Task: estimate the PBEsol at r2SCAN's lattice result for the oxygen-tellurium pair (O_i–Te_Si) in Si (defect charge +1, Cs point symmetry).
Answer: ⟨d(O–Si)⟩ (defect O, 2 neighbors, 64-site cell, 1 k-point) 1.633 Å